(110) L10 titanium aluminide surface, 7.9 Å thick layer by PBEsol → density of states within about 0.2 eV of the Fermi level 1.073 states/eV per atom